Calculated properties

Compound & Space group & Case & Method & Remark & Calculated VBM–CBM gap [eV] \\
\hline
orthorhombic K$_2$PdS$_2$ & Immm & - & optB88-vdW & - & 0.99 \\
trigonal AgCu$_2$ & P3$_1$12 & (11$\bar{2}$0) facet, 8.4 Å film & HSEsol & - & 0.00 \\
tetragonal GdVO$_4$ (gadolinium vanadate) & I4$_1$/amd & (100) facet, 3.6 Å film & HSE12s & - & 5.10 \\
CdHgTe2 & P21/c & sheet, 3 layers & rVV10 & - & 0.68 \\
Cr2Mn & P-3m1 & (0001) surface, 12.2 Å film & HISS & doubtful & 0.00 \\
orthorhombic Mg$_2$Pd$_5$Al & Pbam & - & vdW-DF2 & - & 0.00 \\
orthorhombic CsHO & Pnma & (010) facet, 8.6 Å film & HISS & - & 4.17 \\
monoclinic Pd$_3$Au$_2$AgSn$_6$ & C2/m & (100) facet, 19.8 Å film & HSE & - & 0.00 \\
BaCaCdPBi & Cmc21 & - & PBEsol+D3(BJ) & - & 0.24 \\
orthorhombic SrCd$_2$ & Imma & (110) facet, 8.5 Å film & HSE & - & 0.00 \\
hexagonal ScAuIn & P$\bar{6}$2m & (10$\bar{1}$0) facet, 4.4 Å film & HSE & - & 0.00 \\
Ir2Ni & Pnma & - & r2SCAN-L & - & 0.00 \\
ZrSnS4 & P21/m & sheet, 1 layer & optB86b-vdW & - & 1.33 \\
tetragonal MgTiAu$_4$ & P4/mmm & (110) facet, 9.6 Å film & MS1 & - & 0.00 \\
Ag3Al & C2/m & (100) surface, 4.0 Å film & HSE & - & 0.00 \\
Y$_4$RuCu$_3$ & - & (110) slab, about 7 Å thick, with Mn for the outermost Cu & HSE & - & 0.00 \\
tetragonal Ta$_2$WC$_3$ & I4/mmm & (001) facet, 6.6 Å film & HSE03 & - & 0.00 \\
rhombohedral MgCdTe$_2$ & R3m & (11$\bar{2}$0) facet, 11.4 Å film & HSE12 & - & 2.83 \\
hexagonal LaScNiP$_2$ & P6$_3$mc & - & HSE & doubtful: the gap is so narrow that the bands may be crossed or inverted & 0.07 \\
FePd$_2$Zn & - & (110) slab, about 8 Å thick, with Ga for the outermost Zn & r²SCAN & - & 0.00 \\
K$_2$NaScF$_6$ & - & (100) slab, about 12 Å thick, with Cl for the outermost F & HISS & - & 6.48 \\
hexagonal Ti$_2$Al & P6$_3$/mmc & (10$\bar{1}$0) facet, 3.9 Å film & HSE & - & 0.00 \\
tetragonal BaPtZn$_3$ & I4mm & (100) facet, 6.6 Å film & HSE & - & 0.00 \\
LaAuAgGe2 & I-4m2 & (100) surface, 8.7 Å film & r²SCAN & - & 0.00 \\